First-principles data

Crystal & Space group & Case & Functional & Remark & E$_{vac}$ − E$_F$ [eV] \\
\hline
W4Mn & I4/m & (100) surface, 6.9 Å film & HSE & - & 4.09 \\
VPd2Au2 & I4/mmm & (110) surface, 3.9 Å film & r²SCAN & - & 4.95 \\
hexagonal Cu$_3$YMg$_3$ & P6$_3$/m, #176 & (0001) face, 4.4 Å slab & DFT-LDA & - & 3.69 \\
tetragonal GaFe$_5$V$_4$ & P4/mmm, #123 & (110) face, 8.0 Å slab & r²SCAN & doubtful & 4.52 \\
tetragonal Au$_5$La$_4$Ca & P4/mmm, #123 & (110) face, 10.4 Å slab & HSE & - & 2.83 \\
rhombohedral AlCu$_5$AgPt & R3m, #160 & (11-20) face, 4.2 Å slab & vdW-DF-C09 & - & 4.63 \\
MgSc3Pd2 & - & (110) film, about 12 Å thick, with Zn for the outermost Mg & GGA-PBEsol & - & 3.56 \\
rhombohedral TiTaSi$_2$ & R-3m, #166 & (11-20) face, 5.4 Å slab & GGA-PBEsol & - & 4.48 \\
cubic Ga$_2$Nb$_3$C & P4$_1$32, #213 & (001) face, 5.3 Å slab & SOGGA & - & 3.74 \\
hexagonal GaPt$_2$Mg & P6$_3$/mmc, #194 & (11-20) face, 10.6 Å slab & r²SCAN & - & 4.63 \\
orthorhombic AlGa$_2$Ca & Pnma, #62 & (001) face, 11.2 Å slab & WC & - & 3.48 \\
trigonal In$_2$Pd$_4$Ti$_3$ & P-3m1, #164 & (10-10) face, 7.7 Å slab & HSE & - & 4.14 \\
orthorhombic V$_5$Ti & Cmmm, #65 & (100) face, 8.6 Å slab & GGA-PBEsol & - & 4.81 \\
tetragonal NiFeCaSi$_2$ & I-4m2, #119 & (100) face, 7.7 Å slab & HSE & - & 3.99 \\
monoclinic AgSbSe$_3$ & C2/m, #12 & (100) face, 13.6 Å slab & HSE12s & - & 5.52 \\
MgAu2Ga & P63/mmc & (10-10) surface, 7.6 Å film & r2SCAN+SOC & - & 4.42 \\